{"compound": "Al6P2AsSb3", "space_group": "P3m1", "method": "r²SCAN+D3(BJ)", "ΔHf [eV/atom]": -0.37}
{"compound": "tetragonal Cu₂ZnBr₄", "space_group": "P4̄2m", "system": "pressure: 4.5 GPa", "method": "HSE06", "remark": "without LO-TO splitting", "top zone-centre optical mode [cm-1]": 230}
{"compound": "hexagonal ScN", "space_group": "P6̄m2", "method": "r2SCAN", "ΔHf [eV/atom]": -1.66, "measured": "ScN (Fm-3m): formation enthalpy -284.5 kJ/mol (single crystal, 298 K)"}
{"compound": "trigonal ordered Hf₀.₅Ti₀.₅S₂", "space_group": "P3̄m1", "system": "biaxially strained by +2.4% in the (0001) plane", "method": "PET-MAD-S 1.6+D3(BJ) (machine-learned potential)", "V/N [Å³/atom]": 21.5}
{"compound": "trigonal NbTi₅C₆", "space_group": "P3̄m1", "method": "r2SCAN", "wavenumber of the lowest-lying optical phonon at the Brillouin zone centre (negative if imaginary) [cm-1]": 107.3}
{"compound": "monoclinic KAgPCl₆", "space_group": "C2", "method": "PBEsol", "remark": "without LO-TO splitting", "top zone-centre optical mode [cm-1]": 380}
{"compound": "tetragonal V₂Ru₃Zn", "space_group": "P4/mmm", "system": "-1.6% strain applied along the [001] axis", "method": "PBEsol", "average DOS within approximately ±0.2 eV of the Fermi level [states/eV per atom]": 0.670, "strain energy per atom [meV atom⁻¹]": 2.845, "σ (uniaxial, tension positive) [GPa]": -4.242}
{"compound": "orthorhombic CdZn₂Se₂Te", "space_group": "Cmc2₁", "method": "PET-OMAD-S+D3(BJ) (machine-learned potential)", "remark": "without LO-TO splitting", "top zone-centre optical mode [cm-1]": 230}
{"compound": "monoclinic ordered Ta₀.₅Nb₀.₅As₂", "space_group": "Cm", "system": "+3% uniaxial deformation along [001], cell otherwise fixed", "method": "HISS+SOC", "remark": "doubtful: so small a gap may close between the k-points", "theoretical band gap [eV]": 0.06}
{"compound": "zinc-blende GaN", "system": "[110], [001] shear strain component = +1.2%", "method": "Stillinger-Weber (force field)", "strain energy per atom [meV atom⁻¹]": 0.634, "τ_shear [GPa]": 1.473}
{"compound": "Hf2InGa", "space_group": "P4/mmm", "method": "HSE06", "remark": "without LO-TO splitting", "top zone-centre optical mode [cm-1]": 204}
{"compound": "monoclinic Co₂PdNi₂", "space_group": "C2/m", "method": "r2SCAN", "magnetic moment [μB/atom]": 1.14}
{"compound": "La2CoNiO6", "space_group": "R-3", "method": "AM05", "magnetic moment [μB/atom]": 0.20}
{"compound": "HfRh", "space_group": "Cmcm", "method": "r2SCAN", "ρ_calc [g/cm3]": 13.33, "avg. NN distance rNN [angstrom]": 2.660, "unit cell dimension a [angstrom]": 3.143, "b lattice parameter [angstrom]": 10.01, "cell parameter along the c axis [angstrom]": 4.460, "Rh-site bond length averaged over the 9 nearest neighbours [angstrom]": 2.799}
{"compound": "triclinic AuGaTe₂", "space_group": "P1", "system": "+1% biaxial strain in (001), no Poisson relaxation", "method": "PET-OMat-S+D3(BJ) (machine-learned potential)", "remark": "without LO-TO splitting", "top zone-centre optical mode [cm-1]": 233}
{"compound": "hexagonal ZrAuIn", "space_group": "P6₃mc", "method": "HSE06", "V/N [Å³/atom]": 20.9}